Calculated properties

Formula & Space group & Functional & σ_abs/V for a small spherical nanoparticle in water at λ = 400–700 nm [μm²/μm³] & σ_abs/V for a small spherical nanoparticle in water at λ = 700–1350 nm [μm²/μm³] \\
\hline
Co6Ge6Yb & P6/mmm & DFT (r2SCAN) & 12 & 4.6 \\
TiFeNiZn & F-43m & DFT (r2SCAN) & 11 & 5.6 \\
Y2NiAs2 & P63/mmc & DFT (r2SCAN) & 14 & 5.3 \\
Ag4CaIn6 & I-42m & DFT (r2SCAN) & 13 & 3.0 \\
Ni2PtSb & P4/mmm & DFT (r2SCAN) & 15 & 3.2 \\
La2MgRu & Cmcm & r²SCAN+rVV10 & 18 & 5.9 \\
IrSc3Te2Zr3 & P-62m & DFT (r2SCAN) & 17 & 5.4 \\
YCuGa3 & I-4m2 & DFT (r2SCAN) & 12 & 4.7 \\
Sr3Cu2Zn4 & C2/m & DFT (r2SCAN) & 29 & 5.1 \\
Sc3Zr3TaN8 & R-3m & DFT (r2SCAN) & 4.8 & 28 \\
La5Mg & P-62m & DFT (r2SCAN) & 15 & 3.2 \\
Cu4Ga2Sr3 & C2/m & DFT (r2SCAN) & 31 & 5.0 \\
MgIrCuZn & F-43m & DFT (r2SCAN) & 24 & 4.2 \\
Ag2As2Ca & I4/mmm & DFT (r2SCAN) & 11 & 11 \\
Cu3ScY & Cmcm & DFT (r2SCAN) & 29 & 3.5 \\
HfRuSi & P-62m & DFT (r2SCAN) & 10 & 5.1 \\
SeTe & Fm-3m & r²SCAN+rVV10 & 1.4 & 0.24 \\
AuBa2Pd6Si & C2/m & DFT (r2SCAN) & 17 & 5.6 \\
B2CrFe & Pmc21 & DFT (r2SCAN) & 14 & 4.0 \\
La6S8Y & Fm-3m & r²SCAN+rVV10 & 16 & 33 \\
Mn3Ni5 & Cmmm & DFT (r2SCAN) & 9.3 & 3.3 \\
AuLa2O4 & Cmce & DFT (r2SCAN) & 6.9 & 18 \\
Pt3BBi & C2/m & DFT (r2SCAN) & 14 & 4.4 \\
NiScSi3 & Cmmm & DFT (r2SCAN) & 12 & 5.0 \\